DFT results

* w-AlN: PBE+D4 lowest optical phonon at the zone centre (negative if imaginary) 237.9 cm⁻¹, mean electronic relative permittivity 4.496 [measured: electronic permittivity = 4.6]
* wurtzite GaN, (0001) in-plane biaxial strain of +1.5%, no out-of-plane cell relaxation: DFT-PBEsol lowest optical phonon at the zone centre (negative if imaginary) 139.7 cm⁻¹, mean electronic relative permittivity 6.010, long-wavelength refractive index (mean over directions) 2.452 [measured: unstrained GaN (hexagonal, P63mc): electronic permittivity = 5.35 (298 K); unstrained GaN (wurtzite, P63mc): refractive index = 2.4 (at 555 nm, 300 K)]
* rutile TiO2 (P42/mnm), -0.75% biaxial strain in the (001) plane: DFT-PBEsol (remark: without LO-TO splitting) highest zone-center phonon frequency 809 cm⁻¹ [measured: unstrained TiO2 (rutile, P42/mnm): highest zone-centre phonon = 826 cm⁻¹ (single crystal, B2g mode)]
* Sn$_{3}$CuHf$_{5}$ (P6$_{3}$/mcm, #193), external pressure of 4 GPa: DFT-PBEsol density of states within about 0.4 eV of the Fermi level 0.683 states/eV per atom
* 2H-GaCuO$_{2}$ (P6$_{3}$/mmc, #194), biaxially strained by +1.6% in the (0001) plane: MACE-MPA-0+D3(BJ) (machine-learned potential) energy relative to the unstrained cell 4.189 meV/atom, mean in-plane stress, positive in tension 3.621 GPa
* ZnHgCdTe$_{3}$ (P3m1, #156), biaxially strained by -3.6% in the (0001) plane: DFT-PBE lowest optical phonon at the zone centre (negative if imaginary) -25.36 cm⁻¹
* TaPO$_{5}$ (C2/c, #15), keeping the VPO$_{5}$ lattice: LAK (remark: doubtful) hole mass (harmonic mean over directions) 1.356 m_e
* Al$_{2}$W$_{3}$Ti$_{3}$C$_{4}$ (P3m1, #156): DFT-PBE density 8.819 g/cm³, mean distance to the nearest neighbour 2.233 Å, lattice constant a 3.040 Å, lattice constant c 18.75 Å, mean distance from the W site to its first shell of neighbours 2.161 Å
* WHfTaC$_{3}$ (Imm2, #44): DFT (LDA) density of states within about 0.2 eV of the Fermi level 0.345 states/eV per atom
* Ba3HfTi2O9 (Pmm2), +1.6% biaxial strain in the (001) plane, other dimensions held: WC mean electron effective mass 0.76 electron masses
* Zn$_{2}$ScAu (Fm$\bar{3}$m, #225): PET-MAD-S 1.6 (machine-learned potential) (remark: without LO-TO splitting) highest zone-center phonon frequency 249 cm⁻¹
* SnCs$_{2}$BrClI$_{4}$ (I4mm, #107), biaxially strained by +1.5% in the (001) plane: PET-OMat-S+D3(BJ) (machine-learned potential) volume 42 Å³ per atom